Q: What does r2SCAN give for GaLa3Rh3 (space group Cmcm, no. 63)?
A: The ⟨q_Bader⟩(La) is 1.30 e, the ⟨q_Bader⟩(Rh) is -1.29 e and the ⟨q_Bader⟩(Ga) is -0.03 e.

Q: What does r2SCAN give for Pd4Pu3 (space group R-3, no. 148)?
A: The ⟨V_Bader⟩(Pu) is 20.8 Å^3 and the ⟨V_Bader⟩(Pd) is 22.0 Å^3.

Task: estimate the HSE06 result for Cu2Li2S4U (space group C2/m, no. 12).
Answer: calculated bandgap 1.73 eV

Q: What does HSE06 give for BaO6PtTa (space group P312, no. 149)?
A: The calculated minimum direct energy gap is 0.99 eV.

Q: What does r2SCAN+U give for CeCl5Y (space group P21/m, no. 11)?
A: The ⟨q_Bader⟩(Ce) is 1.82 e, the ⟨q_Bader⟩(Y) is 1.98 e and the ⟨q_Bader⟩(Cl) is -0.76 e.

Q: What does r2SCAN+rVV10 give for CCPSe (space group C2, no. 5)?
A: The m_h* at 6° from [101] is 0.89 mₑ, the b-axis hole mass m_h,b is 0.99 mₑ and the m_h* at 13° from [10−1] is 2.7 mₑ.

Q: What does r2SCAN+rVV10 give for C17H11MnN5S2 (space group C2/c, no. 15)?
A: The ⟨V_Bader⟩(Mn) is 11.9 Å^3, the ⟨V_Bader⟩(C) is 10.7 Å^3, the ⟨V_Bader⟩(N) is 16.2 Å^3, the ⟨V_Bader⟩(H) is 6.4 Å^3 and the ⟨V_Bader⟩(S) is 33.1 Å^3.

Task: estimate the r2SCAN+rVV10 result for As2F7K (space group P21/c, no. 14).
Answer: shortest As–F bond length 1.75 Å and shortest K–F bond length 2.62 Å